First-principles data

Compound  System  Method  Remark  Reaction energy (each species adsorbed separately) [eV]
reaction ZrCp2Cl2* + Al(C2H5)3* → Al(C2H5)3Cl* + ZrCp2Cl* on Al-terminated D023-ZrAl3(110)  -  rev-vdW-DF2  this method puts whole depositions too far uphill  -0.05
reaction H2* → 2 H* on Al-terminated RuAl(100) precovered with 7.4 CH3 per nm²  1.07 nm² cell  rev-vdW-DF2  not checked against measurements; a stray imaginary mode, so a lower structure may lie near  -0.71